Computed values

* Co5Al3 [Cmmm]: r²SCAN elastic constant C<sub>11</sub> 289 GPa, elastic constant C<sub>12</sub> 140 GPa, elastic constant C<sub>13</sub> 140 GPa, elastic constant C<sub>22</sub> 370 GPa, elastic constant C<sub>23</sub> 60.0 GPa, elastic constant C<sub>33</sub> 371 GPa
* C2 Sb1 Se1 Ti4 [P-6m2]: r²SCAN elastic constant C<sub>11</sub> 255 GPa, elastic constant C<sub>12</sub> 129 GPa, elastic constant C<sub>13</sub> 91.4 GPa, elastic constant C<sub>33</sub> 290 GPa, elastic constant C<sub>44</sub> 113 GPa
* F1 O2 Sb1 Sr1 [P2<sub>1</sub>/m]: r²SCAN elastic constant C<sub>44</sub> 32.5 GPa, elastic constant C<sub>55</sub> 8.2 GPa, elastic constant C<sub>66</sub> 24.7 GPa, elastic constant C<sub>15</sub> -0.4 GPa, elastic constant C<sub>25</sub> -6.9 GPa, elastic constant C<sub>35</sub> -15.2 GPa
* Ba4 Bi1 O1 Sb1 [I4mm]: r2SCAN+rVV10 elastic constant C<sub>11</sub> 67.7 GPa, elastic constant C<sub>12</sub> 22.9 GPa, elastic constant C<sub>13</sub> 20.6 GPa, elastic constant C<sub>33</sub> 54.8 GPa, elastic constant C<sub>44</sub> 17.6 GPa, elastic constant C<sub>66</sub> 26.7 GPa
* RhPt6Ga [Fmmm]: r²SCAN elastic constant C<sub>44</sub> 76.4 GPa, elastic constant C<sub>55</sub> 38.6 GPa, elastic constant C<sub>66</sub> 86.7 GPa
* Ag2 Au3 Pd4 [C2/m]: r²SCAN elastic constant C<sub>11</sub> 185 GPa, elastic constant C<sub>12</sub> 134 GPa, elastic constant C<sub>13</sub> 136 GPa, elastic constant C<sub>22</sub> 186 GPa, elastic constant C<sub>23</sub> 145 GPa, elastic constant C<sub>33</sub> 185 GPa
* Rh1 Te5 Y6 [C2/m]: r2SCAN+rVV10 elastic constant C<sub>11</sub> 96.3 GPa, elastic constant C<sub>12</sub> 27.8 GPa, elastic constant C<sub>13</sub> 36.6 GPa, elastic constant C<sub>22</sub> 95.8 GPa, elastic constant C<sub>23</sub> 35.6 GPa, elastic constant C<sub>33</sub> 89.1 GPa
* Ba3 Fe2 O9 Zr1 [P-3m1]: r2SCAN+U elastic constant C<sub>11</sub> 281 GPa, elastic constant C<sub>12</sub> 88.8 GPa, elastic constant C<sub>13</sub> 79.1 GPa, elastic constant C<sub>33</sub> 292 GPa, elastic constant C<sub>44</sub> 81.0 GPa, elastic constant C<sub>14</sub> 16.3 GPa
* Ge4 La2 Pd3 Sc1 [P-4m2]: r²SCAN elastic constant C<sub>11</sub> 152 GPa, elastic constant C<sub>12</sub> 70.2 GPa, elastic constant C<sub>13</sub> 86.2 GPa, elastic constant C<sub>33</sub> 145 GPa, elastic constant C<sub>44</sub> 49.0 GPa, elastic constant C<sub>66</sub> 34.1 GPa
* C<sub>7</sub>H<sub>8</sub>ClCuN<sub>3</sub>O<sub>2</sub> [P-1]: r2SCAN+rVV10 elastic constant C<sub>24</sub> 3.1 GPa, elastic constant C<sub>25</sub> 3.3 GPa, elastic constant C<sub>26</sub> 17.4 GPa, elastic constant C<sub>34</sub> -1.3 GPa, elastic constant C<sub>35</sub> 6.0 GPa, elastic constant C<sub>36</sub> 1.3 GPa
* Cr1 O6 Sn1 Zr1 [P4<sub>2</sub>nm]: r2SCAN+U elastic constant C<sub>11</sub> 281 GPa, elastic constant C<sub>12</sub> 189 GPa, elastic constant C<sub>13</sub> 161 GPa, elastic constant C<sub>33</sub> 417 GPa, elastic constant C<sub>44</sub> 75.4 GPa, elastic constant C<sub>66</sub> 210 GPa
* Bi1 Ca2 Ga1 P1 [P2<sub>1</sub>/m]: r2SCAN+rVV10 (remark: elastically unstable) elastic constant C<sub>46</sub> 10.7 GPa
* lead oxalate [P-1]: r2SCAN+rVV10 elastic constant C<sub>11</sub> 38.9 GPa, elastic constant C<sub>12</sub> 31.7 GPa, elastic constant C<sub>13</sub> 18.8 GPa, elastic constant C<sub>22</sub> 84.3 GPa, elastic constant C<sub>23</sub> 34.8 GPa, elastic constant C<sub>33</sub> 49.3 GPa
* Pd2 Pt2 Ru1 [R-3m]: r²SCAN elastic constant C<sub>11</sub> 372 GPa, elastic constant C<sub>12</sub> 195 GPa, elastic constant C<sub>13</sub> 164 GPa, elastic constant C<sub>33</sub> 380 GPa, elastic constant C<sub>44</sub> 56.2 GPa, elastic constant C<sub>14</sub> 15.0 GPa
* scandium(III) sulfide [R-3]: r²SCAN elastic constant C<sub>11</sub> 127 GPa, elastic constant C<sub>12</sub> 40.0 GPa, elastic constant C<sub>13</sub> 39.2 GPa, elastic constant C<sub>33</sub> 111 GPa, elastic constant C<sub>44</sub> 36.6 GPa, elastic constant C<sub>14</sub> -0.8 GPa
* Au4 La2 Si3 Zn1 [P-4m2]: r²SCAN elastic constant C<sub>11</sub> 183 GPa, elastic constant C<sub>12</sub> 60.4 GPa, elastic constant C<sub>13</sub> 96.4 GPa, elastic constant C<sub>33</sub> 155 GPa, elastic constant C<sub>44</sub> 60.1 GPa, elastic constant C<sub>66</sub> 39.4 GPa
* F6 Mo1 Sr1 [R-3]: r2SCAN+U elastic constant C<sub>11</sub> 8.3 GPa, elastic constant C<sub>12</sub> 0.1 GPa, elastic constant C<sub>13</sub> 7.7 GPa, elastic constant C<sub>33</sub> 32.9 GPa, elastic constant C<sub>44</sub> 16.9 GPa, elastic constant C<sub>14</sub> -7.6 GPa
* O8 P2 Si1 Sn1 [C2/m]: r²SCAN elastic constant C<sub>44</sub> 54.9 GPa, elastic constant C<sub>55</sub> 45.9 GPa, elastic constant C<sub>66</sub> 75.9 GPa, elastic constant C<sub>15</sub> -23.9 GPa, elastic constant C<sub>25</sub> -21.7 GPa, elastic constant C<sub>35</sub> -19.3 GPa
* La<sub>3</sub>Sc<sub>2</sub>Ga<sub>3</sub>O<sub>12</sub> garnet: r²SCAN elastic constant C<sub>11</sub> 261 GPa, elastic constant C<sub>12</sub> 97.3 GPa, elastic constant C<sub>44</sub> 70.1 GPa
* ilmenite cadmium metastannate [R-3]: r²SCAN elastic constant C<sub>15</sub> 4.6 GPa
* As1 Ca2 P1 Zn1 [P2<sub>1</sub>/m]: r²SCAN elastic constant C<sub>46</sub> 7.9 GPa
* X1-LSO: r²SCAN elastic constant C<sub>44</sub> 83.8 GPa, elastic constant C<sub>55</sub> 23.6 GPa, elastic constant C<sub>66</sub> 80.2 GPa, elastic constant C<sub>15</sub> -9.9 GPa, elastic constant C<sub>25</sub> -4.4 GPa, elastic constant C<sub>35</sub> -31.5 GPa
* gallium(III) sulfide [C2/m]: r2SCAN+rVV10 elastic constant C<sub>11</sub> 129 GPa, elastic constant C<sub>12</sub> 19.1 GPa, elastic constant C<sub>13</sub> 14.0 GPa, elastic constant C<sub>22</sub> 107 GPa, elastic constant C<sub>23</sub> 7.1 GPa, elastic constant C<sub>33</sub> 36.5 GPa
* Ag2 O7 V2 [C2/m]: r²SCAN elastic constant C<sub>11</sub> 36.6 GPa, elastic constant C<sub>12</sub> 33.4 GPa, elastic constant C<sub>13</sub> 43.2 GPa, elastic constant C<sub>22</sub> 140 GPa, elastic constant C<sub>23</sub> 82.7 GPa, elastic constant C<sub>33</sub> 105 GPa
* CdBeS2 [Pmc21]: r²SCAN elastic constant C<sub>44</sub> 31.3 GPa, elastic constant C<sub>55</sub> 26.9 GPa, elastic constant C<sub>66</sub> 24.5 GPa
* C<sub>14</sub>H<sub>18</sub>N<sub>2</sub>Ni<sub>2</sub>O<sub>14</sub> [P-1]: r2SCAN+U+rVV10 elastic constant C<sub>24</sub> -14.7 GPa, elastic constant C<sub>25</sub> -9.3 GPa, elastic constant C<sub>26</sub> 8.6 GPa, elastic constant C<sub>34</sub> -11.7 GPa, elastic constant C<sub>35</sub> -10.0 GPa, elastic constant C<sub>36</sub> 5.8 GPa
* Ho2 O14 S2 Te2 Zn1 [P-1]: r²SCAN elastic constant C<sub>45</sub> 4.6 GPa, elastic constant C<sub>46</sub> -3.0 GPa, elastic constant C<sub>56</sub> 7.5 GPa
* WMo3Se2S6 [P-6m2]: r2SCAN+rVV10 elastic constant C<sub>11</sub> 226 GPa, elastic constant C<sub>12</sub> 56.2 GPa, elastic constant C<sub>13</sub> 10.6 GPa, elastic constant C<sub>33</sub> 48.9 GPa, elastic constant C<sub>44</sub> 15.6 GPa
* Bi1 Ga3 In1 [C2/m]: r²SCAN elastic constant C<sub>46</sub> 13.4 GPa
* Ba2 Bi1 Te4 [C2/m]: r2SCAN+rVV10 (remark: elastically unstable) elastic constant C<sub>44</sub> 17.8 GPa, elastic constant C<sub>55</sub> 20.4 GPa, elastic constant C<sub>66</sub> 1.1 GPa, elastic constant C<sub>15</sub> -3.2 GPa, elastic constant C<sub>25</sub> -1.3 GPa, elastic constant C<sub>35</sub> -8.0 GPa
* ZnAs2 [P21/c]: r²SCAN elastic constant C<sub>11</sub> 101 GPa, elastic constant C<sub>12</sub> 45.3 GPa, elastic constant C<sub>13</sub> 39.7 GPa, elastic constant C<sub>22</sub> 109 GPa, elastic constant C<sub>23</sub> 21.9 GPa, elastic constant C<sub>33</sub> 119 GPa
* Ca2 In3 Zn1 [Cm]: r²SCAN elastic constant C<sub>44</sub> 33.0 GPa, elastic constant C<sub>55</sub> 28.5 GPa, elastic constant C<sub>66</sub> 31.9 GPa, elastic constant C<sub>15</sub> 5.9 GPa, elastic constant C<sub>25</sub> 5.8 GPa, elastic constant C<sub>35</sub> 3.2 GPa